Simulation summary

r2SCAN ΔSCF on HSE06 geometries predicts that an O atom (bonded to 2 Ga at 1.80 to 1.91 Å and 1 Zn at 1.95 Å; 2.7 Å from the defect's centre; 5.6 Å into the amorphous InGa3Zn2O8 from the other interface) at an O vacancy with added N (charge 0; spin moment 1 μB; 6.4 Å into the amorphous InGa3Zn2O8 from the interface) in a stack of a-HfO<sub>2</sub> on a-InGa<sub>3</sub>Zn<sub>2</sub>O<sub>8</sub> (remark: atoms' shifts narrowly missed their lab check; one small model of the interface; the mean of any spin-split line) has an O 1s binding energy shift with respect to the same atom without the defect of -0.04 eV.
HSE06 on r2SCAN geometries predicts that an In atom (bonded to 6 O; 2.41 Å from the defect) at an O vacancy (charge +2; the missing O was bonded to 3 In and 1 Zn; nearest metals In at 2.1 Å, In at 2.4 Å, In at 2.7 Å, Zn at 2.8 Å and Zn at 3.4 Å) in a-InGaZnO (In:Ga:Zn = 2:1:3) (remark: such values missed their lab check, which had only other elements; a learned potential made the glass; includes a lasting rearrangement of the glass) has a C_Q (e²qQ/h) of ¹¹⁵In of -175 MHz.
ωB97M-V/SMD//B3LYP-D4 gives water attack on cluster-modeled SiO<sub>2</sub> (Si(OSiH<sub>3</sub>)(OH)<sub>2</sub>-OSiH<sub>3</sub>) with Si-O bond rupture in aqueous solution (4 further explicit waters, in pure water, associative path) (remark: this method missed its lab check) a TS4 Gibbs energy ΔG referenced to the separate reactants at 25 °C (Si–O bond rupture) of 70.9 kJ/mol and a free energy of the product complex with respect to the isolated reactants at 25 °C of 31.3 kJ/mol.
r2SCAN gives Ti diffusion along the coincidence interface of Cu(111) with bcc Ta(110) (matched at 14:10 surface cells, rotated by 10.2°, Ta strained by 3.1% and -2.7%) (remark: this method missed its lab check; an idealized interface) a vacancy-mediated migration barrier of substitutional Ti on Cu sites along [-101], as an Ti–vacancy pair of 1.15 eV and a vacancy-mediated migration barrier of substitutional Ti on Cu sites along [1-21], as an Ti–vacancy pair of 1.15 eV.
HISS + one-dimensional multiphonon theory with HSE06 coupling gives a complex of a phosphorus dopant on a silicon site and a phosphorus dopant on a silicon site in β-Si<sub>3</sub>N<sub>4</sub> (space group P6<sub>3</sub>/m, #176) (net spin 1 μB at charge +1 and 0 μB at charge 0, in a metastable form at charge +1) (remark: it has rearranged away from the named sites; one charge is never the lowest (negative U); from an extrapolated curve; other routes probably dominate; depends on where the coupling is taken; such values missed their lab check badly, and real capture can be far faster) a direct MPE electron capture cross section at 300 K (initial charge +1) of 4.4e-22 cm².
LAK with a full core hole on r2SCAN geometries gives an O atom (neighbours Ga at 1.86 Å (which has 4 O), Ga at 1.89 Å (4 O), In at 2.17 Å (6 O)) in amorphous indium-gallium oxide (1:2 In:Ga) (defect-free, quenched sample 7, 1 eV broadening, energy scale calibrated to ZnO's measured peak) (remark: such values missed their lab check; a learned potential made the glass) an O K-edge XANES onset energy at σ = 0.25 Mb of 532.59 eV, an O K-edge XAS centroid (528–548 eV) of 538.59 eV, an oxygen K-edge absorption peak energy (1st of 3 peaks) of 534.3 eV, a photon energy of O K-edge absorption peak 2 of 3 of 537.2 eV and an O K-edge absorption peak energy (3rd of 3 peaks) of 538.7 eV.
harmonic transition-state theory on rev-vdW-DF2 gives adsorbed SiH<sub>3</sub>N(CH<sub>3</sub>)<sub>2</sub> splitting into adsorbed N(CH<sub>3</sub>)<sub>2</sub> and SiH<sub>3</sub> on Ni/Si-terminated NiSi(111) predosed with 0.6 iPr-dad per nm² (1.54 nm² cell, iPr-dad: 1,4-diisopropyl-1,4-diazabutadiene) (remark: this method missed its lab check on clean surfaces' barriers; an adsorbed state may be short-lived; may be too fast, as any rise to the separated fragments isn't counted) a base-10 logarithm of the forward reaction rate constant in s⁻¹ at 200 °C of 12.8, a base-10 logarithm of the forward reaction rate constant in s⁻¹ at 300 °C of 12.8 and a base-10 logarithm of the forward reaction rate constant in s⁻¹ at 400 °C of 12.8.
rev-vdW-DF2 predicts that solid Re(C12H21N2)O3 (C12H21N2 has SMILES Cc1c(C(C)(C)C)n[n-]c1C(C)(C)C) (molecular crystal, space group P21/c, 4 formula units per primitive cell) (remark: this method missed its lab check on differences between like compounds; this functional's sublimation energies depend on the pseudopotentials) has a magnitude of the static lattice energy (vibrations neglected) of 126.8 kJ/mol, a ΔH<sub>sub</sub>(298 K) estimated as ΔE<sub>static</sub> − 2RT of 121.8 kJ/mol, an intermolecular cohesive energy (molecules fixed in their crystal conformation) of 134.0 kJ/mol and a conformational energy change from the in-crystal to the relaxed gas-phase geometry of -7.2 kJ/mol.
HSE06 on r2SCAN+rVV10 geometries predicts that an anatase TiO<sub>2</sub> supercell of 16 formula units with 1 Ti replaced by Ga and 1 Li added interstitially (lowest arrangement found, stress-free) (remark: the same calculation in r2SCAN+rVV10 missed its lab check; the rutile cell can't hold a distortion that may lower it; these methods wrongly put other TiO2 phases below rutile) has an energy relative to rutile of -93.2 meV per formula unit.
HSE06 predicts that an antimony dopant on a lanthanum site in A-La<sub>2</sub>O<sub>3</sub> (net spin 0 μB at charge +2 and 1 μB at charge +1, in a metastable form at charge +2) (remark: one charge is never the lowest (negative U); such values missed their lab check) has an emission bandwidth at 0 K for electron capture by a center of charge +2 of 0.54 eV.
optB88-vdW//rev-vdW-DF2 gives the reaction TiCpCl2* → TiCpCl* + Cl* on Si/Ti-terminated C54-TiSi2(131) (axes a < b < c) (remark: the same calculation in rev-vdW-DF2 missed its lab check) an E<sub>a</sub> from the adsorbed reactant of 0.56 eV.
r2SCAN gives WC (space group P-6m2) (WC-type structure, under a constant hydrostatic tension of 2 GPa, in tension along [0001], other stresses relaxed, stress and strain counted from the hydrostatic state) a separation of the tungsten–carbon neighbours most extended by the load at 0% applied tensile strain of 2.203 Å, a separation of the tungsten–carbon neighbours most extended by the load at 1% applied tensile strain of 2.210 Å, a separation of the tungsten–carbon neighbours most extended by the load at 2.5% applied tensile strain of 2.221 Å, a separation of the tungsten–carbon neighbours most extended by the load at 5% applied tensile strain of 2.239 Å, a separation of the tungsten–carbon neighbours most extended by the load at 7.5% applied tensile strain of 2.259 Å and a separation of the tungsten–carbon neighbours most extended by the load at 10% applied tensile strain of 2.279 Å.
r2SCAN+rVV10 predicts that one V atom on free-standing monolayer 1T-PtS2 with one S vacancy in the upper face (where it lands from below) has a V Bader charge of 1.25 e, a Hirshfeld atomic spin moment, V of 2.65 Bohr magnetons, a total spin moment M<sub>tot</sub> of 3 Bohr magnetons, a minimum V–S separation of 2.30 Å and a minimum V–Pt separation of 2.64 Å.
rev-vdW-DF2 with HSE06 band edges predicts that a vanadium dopant on an aluminum site in cubic Al1 As8 Ga7 (space group F-43m, #216) (an ordered alloy, with the pure elements as reservoirs) (remark: not checked against measurements) has a defect formation enthalpy with the Fermi energy at midgap of 1.61 eV and an equilibrium charge state for a mid-gap Fermi level of 0.00 e.
r2SCAN ΔSCF predicts that a Ga atom (neighbours O at 1.85, 1.87, 1.90 and 1.90 Å; nearest metal Ga at 3.08 Å) in a-InGaZnO (In:Ga:Zn = 1:4:1) (defect-free, quenched sample 5) (remark: not checked against measurements; a learned potential made the glass) has a Ga 2p binding energy relative to the average for gallium in the defect-free film of 0.28 eV.
RPBE on r2SCAN geometries predicts that solute Cd atoms in orthorhombic Ni2 Si1 (space group Pnma, #62) (rich limits set by the pure elements or spontaneous vacancies, ignoring other compounds) (remark: not checked against measurements; the whole cell distorts, so it may depend on the cell's size; this route is in doubt) has an equilibrium interstitial diffusion activation energy Q in the Ni-rich limit, measured from its lowest-energy site of 5.58 eV and an equilibrium interstitial diffusion activation energy Q in the Si-rich limit, measured from its lowest-energy site of 4.32 eV.
PBEsol on rescaled r2SCAN geometries gives an unsupported 1.13-nm-thick nanosheet with (112) faces, made of tetragonal As1 Nb1 (space group I4<sub>1</sub>md, #109) (10 atomic layers, unlike faces with the top one Nb-terminated, with 3.2 F atoms/nm² adsorbed in an ordered layer on the top face, 300 K, current along [11-1]) (remark: not checked against measurements; functionals differ widely on its moments) a ballistic conductance per unit width G/W of 3.02 G₀/nm, a ballistic conductance per unit cross-sectional area of 0.208 ×10¹⁵ S/m², a ratio of ballistic conductance per cross-sectional area to that of the bulk of 6.40, a σ/σ<sub>bulk</sub> (same constant τ) of 3.68 and a fraction of the adsorbate-free film's ballistic conductance along the same lattice direction of 1.07.
r2SCAN predicts that cubic Ga1 Ni1(1 1 1) surface (space group Pm-3m, #221) (16.6 Å slab, with a stepped cut in a cell of 4.07 × 7.05 Å) has an E<sub>vac</sub> − E<sub>F</sub> of 4.65 eV.
HSE06 gives a niobium dopant on an aluminum site in sapphire (Al<sub>2</sub>O<sub>3</sub>) (net spin 0 μB at charge +2 and 1 μB at charge +1) (remark: such energies were too low in their lab check) a vertical PL energy, conduction band electron captured by the defect at q = +2 of 3.30 eV, a vertical excitation energy from the defect level to the CBM, initial charge state +1 of 5.75 eV, a vertical emission energy for radiative hole capture at charge state +1 of 2.36 eV and a vertical excitation energy from the VBM to the defect level, initial charge state +2 of 4.82 eV.
harmonic transition-state theory on optB88-vdW//rev-vdW-DF2 predicts that Si<sub>3</sub>H<sub>8</sub>* → SiH<sub>3</sub>SiH<sub>2</sub>* + SiH<sub>3</sub>* on silicon-terminated tetragonal MoSi<sub>2</sub>(112) with 9.7 preadsorbed CO/nm² (1.24 nm² cell) (remark: the same calculation in rev-vdW-DF2 missed its lab check on clean surfaces' barriers; the layer has a lower arrangement that the search missed; the surface itself rearranges; counts from the reactant's rearranged layer; may include a further rebuilding of the surface; only an estimate, as no saddle converged) has a log10 of the reactive sticking probability at 300 °C, assuming no blocking by the layer of -22.1.
r2SCAN gives an O atom (bonded to 1 B at 1.39 Å, 1 Si at 1.64 Å and 1 Mo at 2.38 Å; bonded to the added B; 2.3 Å into the amorphous SiO2 from the electrode's outer plane) at interstitial B (1.7 Å into the amorphous SiO2 from the electrode's outer plane) in a stack of Mo(110)/a-SiO<sub>2</sub>/Mo(110) stack with 1.8 extra O atoms per nm² (remark: one small model of the interface; the stack has a lower, rebuilt form; includes a wider rearrangement of the stack) a topological (Bader) charge of O in the ground state of -1.68 e and an electron gain on the core-hole atom in bands within about 1 eV of the Fermi level of -0.03.
r2SCAN predicts that an O atom (bonded to 2 Ga and 1 Zn; 3.08 Å from the defect) at interstitial H (charge -1; as a hydroxyl; nearest metals Zn at 2.3 Å, Ga at 2.4 Å, Ga at 2.5 Å, Zn at 2.6 Å and Ga at 3.3 Å) in amorphous gallium-zinc oxide (2:1 Ga:Zn) (remark: not checked against measurements; a learned potential made the glass; it may ionize in a larger cell; metals trap two of the electrons; without the cell's charged background, about 0.2 eV higher per unit of positive charge; with the core hole its sign may differ) has an initial-state O 1s core-level binding energy shift relative to the O average in the defect-free film of 0.23 eV and an initial-state O 1s core-level shift (CLS) from the same atom's binding energy in the pristine structure of 0.10 eV.
HSE06 on r2SCAN geometries predicts that InAlP2 (P-4m2) with C on 12.5% of the Al sites (1.4×10²¹ cm⁻³) (ordered alloy, periodic array of neutral dopants, at the undoped r2SCAN lattice, site symmetry m, no spin-orbit coupling) (remark: not checked against measurements; another form is close in energy, and other methods may prefer it; the valence band edge is ill-defined) has a computed VBM-referenced mean energy of the in-gap impurity band (IB) for minority spin of 1.82 eV, a computed lower edge of the minority-spin impurity band in the gap relative to the VBM of 1.63 eV, a computed top of the minority-spin in-gap impurity band relative to the VBM of 1.89 eV, a percentage occupancy of the spin-down (minority) impurity band in the gap of 0.0 %, a projection of the spin-down (minority) in-gap impurity band onto the C atom of 31 % and a weight of the minority-spin in-gap impurity band on the neighbors of C of 18 %.
rev-vdW-DF2 predicts that an isolated Zn adatom on clean β-Mo<sub>2</sub>N(001) has a nearest-neighbor Mo distance at the lowest-energy site of 2.70 Å, an adatom height at the lowest-energy site, relative to the outermost atom of the clean surface of 1.39 Å, a QTAIM (Bader) charge at the minimum-energy site of -0.12 e and an absolute Hirshfeld spin moment of the adatom at its most stable site of 0.00 Bohr magnetons.